DFT results

Task: estimate the PBEsol with a finer k-mesh on r2SCAN+rVV10 geometries result for the short-circuited IrO₂(100)/Pca2_1-Hf₀.₅Zr₀.₅O₂(001)/IrO₂(100) heterostructure with each electrode terminated by its O plane (8 cation planes thick, ordered alloy, rutile IrO2 strained to fit the film, abrupt single-domain model, polarization counted from cubic fluorite, with 1/2 O removed and 1/2 F added for each outermost cation at its top interface, polarized toward the top interface) (remark: not checked against measurements; an electrode reconstructed; the film became distorted at an interface; the reference film became distorted at an interface; includes any change in the interface's reconstruction).
Answer: energy change from the stoichiometric interface (relative to O2 and F2 at 0 K, uncorrected) -0.65 eV per O replaced

Task: estimate the r2SCAN+rVV10 result for the reaction Si-C + H2S → Si-SH + H-C of one molecule with one Si-C bond in bridged organosilica glass (SiCOH) with 25% CH₂ and 75% O bridges (simulated as Si₃₂C₁₆O₄₈H₃₂) (at one 1.86 Å bond picked as typical, with the attacked Si bonded to 2 O and 2 C, and the leaving C to 2 H and 2 Si at angles of 107°, 110° and 115° to the bond) (remark: this method missed its lab check on reaction energies; the glass is a bond-switching model).
Answer: G(products) − G(reactants) at 25 °C with each gas at 1 bar 1.18 eV, G(products) − G(reactants) at 400 °C with each gas at 1 bar 1.80 eV and G(products) − G(reactants) at 900 °C with each gas at 1 bar 2.60 eV

Q: What does LAK on r2SCAN geometries give for an O atom (bonded to 3 In and 1 Zn; to 2 In and 2 Zn without the defect; 1.90 Å from the defect) at an O vacancy (charge +2; the missing O was bonded to 2 In and 1 Zn; nearest metals In at 1.7 Å, In at 2.4 Å, Zn at 2.8 Å, Ga at 3.1 Å and Zn at 3.5 Å) in a-InGaZnO (In:Ga:Zn = 2:1:2) (remark: such values missed their lab check; a learned potential made the glass; the sign means little, as η is near 1)?
A: The ¹⁷O quadrupole coupling constant (C_Q) is -3.43 MHz.

Q: What does r2SCAN+rVV10 give for a β-Ga₂O₃(100) slab in vacuum (6 cation layers, bulk space group C2/m) (indexed on a 12.2 × 3.0 × 5.8 Å cell, 2×1 cell, with 5 H2O taken up on each face per 35 Å² cell) (remark: not checked against measurements)?
A: The longitudinal surface stress along the 6.08 Å edge of the surface cell (negative if compressive) is 0.08 N/m, the τ_⊥ (surface stress normal to the 6.08 Å cell edge, tension positive) is 1.75 N/m and the shear surface stress abs(f_12) (axis 1 along the 6.08 Å lattice vector) is 0.00 N/m.

Q: What does r2SCAN ΔSCF give for an In atom (with a share of the trapped electrons; neighbours O at 2.09, 2.20 and 2.21 Å; nearest metal In at 2.80 Å; 2.71 Å from the defect) at interstitial H (charge -1; as a hydroxyl; nearest metals Ga at 2.3 Å, Ga at 2.6 Å, In at 2.7 Å, Ga at 2.8 Å and Ga at 3.1 Å) in amorphous In-Ga oxide (In:Ga = 1:5) (remark: not checked against measurements; a learned potential made the glass; metals trap two of the electrons, and in HSE06 such forms are almost never as stable as charge +1; without the cell's charged background, about 0.2 eV higher per unit of positive charge)?
A: The indium 3d core-level binding energy minus its mean value in the film without defects is -0.59 eV.

Q: What does transition-state theory on rev-vdW-DF2//r2SCAN+rVV10 give for the reaction N (adatom) + Si (top layer) → N (top layer) + Si (adatom) (an adatom's exchange into the top layer) on clean (2×1)-reconstructed Si₀.₅Ge₀.₅(001) under −2.0% epitaxial strain, matched to Si (2.36 nm² cell) (remark: not checked against measurements; a bare dimer is flat rather than buckled in some state; may be too high, as neighbouring dimers tilt alike at a saddle; one random arrangement of the alloy)?
A: The log10 k (s⁻¹) for barrier crossing starting from an intermediate, 400 °C is 5.8, the log10 k (s⁻¹) for barrier crossing starting from an intermediate, 600 °C is 7.5, the log10 k (s⁻¹) for barrier crossing starting from an intermediate, 800 °C is 8.6 and the log10 k (s⁻¹) for barrier crossing starting from an intermediate, 1000 °C is 9.4.

Task: estimate the r2SCAN on r2SCAN+rVV10 geometries result for a Br atom (bonded to Si of the surface) of reacted HBr (split into Br (on Si) and H (on Si)) on clean Si(111)(2×2), adatom–rest-atom model (coverage 0.65 per nm²) (remark: the real surface's full reconstruction is left out; other products may be lower).
Answer: Q_Bader of Br (ground state) -0.68 e, Q_Bader of Br (final state, incl. core-hole charge) 0.02 e and ΔN_Bader of the adsorbate (core-hole state minus ground state, overestimates charge transfer) 0.30

Task: estimate the PBEsol ΔSCF on r2SCAN+rVV10 geometries result for a surface Zn atom (bonded to 3 O, and to Cl of the adsorbate; 0.1 Å above the adsorbate-free surface's top heavy atom; one of 3 alike) beside the adsorbed product of the step TiCl3* → TiCl2* + Cl* (earlier: TiCl4 dissociates at its bond to Cl) on ZnO(10-10) (wurtzite, clean surface) (coverage 0.75 per nm²) (remark: its lab check passed, but had no case like this; the product may have lower forms).
Answer: zinc 2p3/2 core-electron binding energy shift (ΔCEBE) from the same level in the substrate 0.58 eV

Task: estimate the HISS result for substitutional Al on an In site near the amorphous Al₂O₃/amorphous In₃GaZn₂O₈ interface (0.1 Å into the amorphous Al2O3 from interface 1, at a site bonded to 5 O) (remark: one site in one model; involves a charge at which the stack's own anions bond to each other; the same calculation in HSE06 missed its lab check).
Answer: (+2/0) charge transition level above the VBM of amorphous In₃GaZn₂O₈ 1.51 eV

Task: estimate the r2SCAN+rVV10 result for polar orthorhombic (Pca21) Hf0.5Zr0.5O2 with Tb on 6.25% of the cation sites and compensating vacancies on 1.56% of the O sites (stress-free, one quasi-random Hf15Zr15Tb2O63 cell, uniform polarization reversal with oxygen crossing the cation planes, through Pbcm) (remark: this method missed its lab check; real films switch at far lower fields).
Answer: intrinsic coercive field from the maximum slope of the switching path, forward 17.1 MV/cm and intrinsic coercive field from max. dE/dP along the path, backward switching 15.9 MV/cm

Q: What does harmonic transition-state theory on optB88-vdW//rev-vdW-DF2 give for the reaction Ru(PhEt)(chd)* → Ru(PhEt)* + chd* on Ru(10-15) precovered with 5.9 O per nm² (1.69 nm² cell, PhEt: ethylbenzene, chd: 1,3-cyclohexadiene) (remark: the same calculation in rev-vdW-DF2 missed its lab check on clean surfaces' barriers; the barrier may be far too high, as the path may not begin at the reactant's lowest pose; the layer rearranges into a higher form than its reference, and a lower one may exist; the search may have missed a lower arrangement of the layer; only an estimate, as no saddle converged; may be too fast, as any rise to the separated fragments isn't counted)?
A: The log10(s_r) at 300 °C, with s_r the reactive sticking coefficient without blocking by the layer is 0.0.

Task: estimate the r2SCAN+rVV10 result for adsorption of SiH₂I₂ on fluorinated anatase TiO₂(101) bearing 5.2 terminal and 5.2 bridging F per nm² (coverage 0.86 per nm², intact) (remark: at best metastable, as a reacted form is lower in r2SCAN+rVV10).
Answer: deformation energy of the surface 0.01 eV, adsorbate distortion energy 0.00 eV, adsorbate-surface interaction energy E_int at the adsorbed geometry -0.45 eV, change in nonlocal dispersion energy on adsorption -0.33 eV, change in zero-point energy upon adsorption 0.01 eV and ω_max of the adsorbate (harmonic) 2269 cm-1

Q: What does r2SCAN give for a vacancy of B next to interstitial H in BN (space group F-43m) (charge -1, C1 but nearly C3v symmetry)?
A: The hydrogen–nitrogen bond distance in the defect center is 1.038 angstrom, the H···N distance from the defect H atom to the nearest acceptor it points toward is 1.914 angstrom and the net integrated spin magnetization is 1 μ_B.

Task: estimate the RPBE result for In solute at the Σ5(210)[001] STGB in fcc Rh (one solute atom per 0.81 nm²) (remark: the same calculation in r2SCAN missed its lab check).
Answer: solute binding energy at the most stable site relative to a substitutional site in bulk Rh, negative if bound -0.76 eV

Task: estimate the PBEsol on HSE06 geometries result for a defect pair of strontium on the hafnium site and tantalum on the hafnium site in HfZrO₄ (HZO) (space group Pc) (polar orthorhombic phase, Hf and Zr in alternate (001) planes, charge 0, spin 1/2, about C1 symmetry, nucleus: Zr with 7 O at 2.01 to 2.33 Å, 2.1 Å from the atom with the most spin) (remark: this charge is never the stable one; the isotropic part is numerically unsure by about 3 MHz; the isotropic part lacks core polarization).
Answer: ⁹¹Zr isotropic hyperfine coupling constant 10.8 MHz

Task: estimate the r2SCAN molecular dynamics result for the recoil ejection of Ga from the surface of GaN(0001) with 0.75 ML F (three per four top-layer Ga atoms) (kick along the outward normal to the Ga atom, which has 3 Ga-N and 2 Ga-F bonds to the surface and lies 1.78 Å below the highest atom, 1.05 nm² cell at 0 K) (remark: not checked against measurements; it passes close to another atom; from the kinematics of one elastic head-on hit from behind, so not a sputtering threshold).
Answer: minimum incident He ion energy to reach the recoil threshold 69.8 eV, minimum incident Ne ion energy to reach the recoil threshold 20.6 eV, minimum incident Ar ion energy to reach the recoil threshold 15.5 eV, minimum incident Kr ion energy to reach the recoil threshold 14.5 eV, minimum incident Xe ion energy to reach the recoil threshold 15.8 eV and knock-on threshold (incident electron energy) 341 keV